DFT results

At the DFT-r2SCAN level, a Pt_Au center (next to 4 Al, 1 Au and 5 Mn) in Mn₂Au₃Al (P4mm, #99) (1 out of 12) shows a density of states within about 0.4 eV of the Fermi level of 0.286 states/eV per atom, a spin polarisation near the Fermi level of -2.99 %, a net spin moment of the cell of 34.48 μB and a largest spin moment on one atom of 4.266 μB.

At the DFT-r2SCAN level, WMoGeSi₃ (010) (Cmcm, #63) (slab thickness = 4.0 Å) shows a work function of 4.67 eV.

At the DFT-r2SCAN level, a B_C center in CaLa₂CBi (P4/mmm, #123) (25% B substitution) shows a density of states within about 0.4 eV of the Fermi level of 0.508 states/eV per atom.

At the DFT-HSE06 level, a Hᵢ[0] center in CaTaPd₆ (P4/mmm, #123) (supercell size: 32 atoms) (remark: doubtful) shows a density of states within about 0.4 eV of the Fermi level of 0.141 states/eV per atom.